Si(110), with one H on each top Si atom, surface Si atom (bonded to 2 Si, and to 2 O of the adsorbate; 0.9 Å above the adsorbate-free surface's top heavy atom) beside intact adsorbed RuO4, coverage 0.80 per nm² | r2SCAN ΔSCF on r2SCAN+rVV10 geometries (remark: its lab check passed, but had no case like this; at best metastable, as a reacted form is lower; a bond of the surface opens) | core-level Si 2p3/2 binding energy (from the vacuum level of the adsorbate-free surface, calibrated to one measured line): 105.50 eV | core-level Si 2p3/2 binding-energy shift (relative to the substrate's own line): 1.61 eV | initial-state part of the Si 2p3/2 shift (relative to the substrate's own line): 0.90 eV | final-state (screening) part of the Si 2p3/2 shift (relative to the substrate's own line): 0.71 eV